Calculated properties

formula	symmetry	system	functional	lowest empty surface level below the bottom of the conduction band [eV]	mean in-plane tensile surface stress [N/m]
magnesium vanadium oxide (Mg2VO3)	P-3m1	(10-10)-oriented surface, top layer MgO, then VO	r²SCAN+U	1.67	0.4
magnesium nickel tantalum oxide (Mg2NiTa2O8)	C2/c	(100)-oriented surface, top layer a half-occupied layer of Ni, then O	r²SCAN+U	1.02	-2.3
Ruddlesden-Popper Zr2Ba3S7	I4/mmm	(001)-oriented surface, top layer S, then Ba	r²SCAN+rVV10	0.16	0.5
Sn5O10P2	P-1	(110)-oriented surface, top layer O, then Sn	DFT (r2SCAN)	0.25	-0.2
Na2Cu2Si4O11	P-1	(001) surface, ending in O over Cu	DFT (r2SCAN)	0.95	1.5
Ca5Si2N6	C2/m	(11-1) surface, ending in Ca (out of CaN) over N (out of CaN) and Si	DFT (r2SCAN)	1.17	0.5
Bi2OS2	P4/nmm	(100)-oriented surface, top layer Bi2OS2, then Bi2OS2	r²SCAN+rVV10	0.33	0.4
thallium barium vanadium oxide (TlBaVO4)	Pnma	(001)-oriented surface, top layer Ba, then 2 O	DFT (r2SCAN)	0.13	-0.1
CaCTeO5	Pbca	(011)-oriented surface, top layer Ca, then CaTeO	DFT (r2SCAN)	0.39	0.2
SrCuO2	Cmcm	(111) surface, ending in O over Cu	DFT (r2SCAN)	0.48	1.3
Ga2ZnSiAs4	I-42m	(001)-oriented surface, top layer a half-occupied layer of Ga, then 2 As	DFT (r2SCAN)	0.17	0.1
hexagonal TiBaO3	-	(10-10)-oriented surface, top layer a half-occupied layer of Ba2Ti2, then O	DFT (r2SCAN)	0.97	-1.3
juangodoyite Na2CuC2O6	P21/c	(001)-oriented surface, top layer NaO, then CO	DFT (r2SCAN)	0.16	-0.1
magnesium titanium nitride (Mg4TiN4)	P-1	(001)-oriented surface, top layer a half-occupied layer of Mg, then N	DFT (r2SCAN)	0.86	1.5
2H-AlCuO2	P63/mmc	(21-30)-oriented surface, top layer CuO2, then 2 Al	DFT (r2SCAN)	0.20	0.9
BeGeP2	I-42d	(101)-oriented surface, top layer a half-occupied layer of P, then Be	DFT (r2SCAN)	0.23	3.1